Calculated properties

1. O-O dimer formed by self-trapped holes (peroxide, defect charge +2) in a-InGaZnO4 at a reduced mass density of 5.53 g/cm³, on atoms within a few Å of an O site at the top of the valence band, originally bonded to Ga at 1.83 Å, Zn at 1.90 Å, Zn at 1.91 Å: HISS (remark: a learned potential made the glass; not checked against measurements, and a related check on crystals missed; a single hole may be bound too weakly; one site in one model) effective correlation energy U -0.57 eV
2. a C dangling bond (backed by three Si, a C adatom over a second-layer C) near the interface of SiO2 on the polar faces of 4H-SiC (model 2), 0.4 Å into the amorphous SiO2 from interface 1, the Si face, (0001), of 4H-SiC against SiO2: hybrid DFT (HSE06) (remark: one site in one model; this method missed its lab check) effective correlation energy U (charge 0) 0.85 eV
3. self-trapped holes (peroxide, charge state +2) in amorphous In-Ga-O (In:Ga = 3:1), on atoms within a few Å of an O site at the top of the valence band, originally bonded to In at 2.02 Å, In at 2.05 Å, In at 2.10 Å: DFT (r2SCAN) (remark: a learned potential made the glass; not checked against measurements, and a related check on crystals missed; a single hole may be bound too weakly; one site in one model) effective correlation energy U -0.25 eV